Calculated properties

HSE06 predicts that CsGdHgTe3 in Cmcm has a calculated energy band gap of 1.74 eV.
r2SCAN+U gives ScMo2O6 in P21 a modulus of rigidity of 96 GPa and a Young's modulus (Y) of 250 GPa.
r2SCAN+rVV10 predicts that Co$_{2}$TcTe$_{4}$ in C2/m, monoclinic has a heat of formation of -0.05 eV per atom.
r2SCAN predicts that La$_{12}$Ni$_{23}$Rh$_{36}$Au in P$\bar{6}$m2, hexagonal has a bulk elastic modulus of 175 GPa.
r2SCAN gives Pt$_{2}$InSn$_{2}$(10$\bar{1}$0) surface in P6$_{3}$/mmc, hexagonal an E$_{vac}$ − E$_{F}$ of 4.32 eV.
RPA, on RPBE's structures predicts that Fe2P-type Pd$_{2}$Ge(11$\bar{2}$1) surface (sites: 1) has a H adsorption energy (RPA) of -0.39 eV.
r2SCAN+rVV10 gives copper tantalum telluride in I$\bar{4}$2m, tetragonal a total magnetic moment per atom of 0.00 μB per atom.
r2SCAN gives Bi8NiIn3Nb4O28 in P1 a heat of formation of -1.90 eV per atom.
HSE06 with spin-orbit coupling gives KAg$_{2}$BiS$_{3}$ in P$\bar{1}$, triclinic a calculated energy band gap of 1.91 eV.
RPBE predicts that GaMo$_{4}$Te$_{4}$Se$_{4}$(100) surface in F$\bar{4}$3m, cubic has an energy of hydrogen adsorption with the revised Perdew–Burke–Ernzerhof (RPBE) functional of 0.38 eV.
HSE06 gives Lu3NbO7 in C2221 a smallest HSE06 direct gap between the first and second conduction bands near the band edge (up to 5 eV) of 0.19 eV.
r2SCAN predicts that RaPt$_{5}$Si$_{12}$ in C2/m, monoclinic has a heat of formation of -0.48 eV per atom.
the study of a defect (r2SCAN, against HSE06's band edges) gives the hydrogen interstitial in wurtzite cadmium selenide in P6$_{3}$mc, hexagonal a defect formation enthalpy at mid-gap E$_{F}$ under the growth conditions most favourable to the defect of 1.43 eV.
r2SCAN gives Rh$_{4}$GaSi$_{3}$ in R3, rhombohedral a volume per atom of 13.2 Å³/atom.
r2SCAN gives ruthenium dissolved at low concentration in RuPd$_{16}$Si$_{15}$ in Cm, monoclinic (remark: with the Ru on Pd) an impurity solution enthalpy of -1.57 eV, a dopant solution enthalpy ΔH$_{sol}$ at the solid solubility limit of 0.13 eV, a solute misfit volume ΔV of -2.8 Å3 and a vacancy–solute binding energy E$_{b}$ of -0.43 eV.
RPBE gives cubic dititanium carbide(100) surface a ΔE$_{ads}$ of undissociated N$_{2}$ at the RPBE level of -2.72 eV.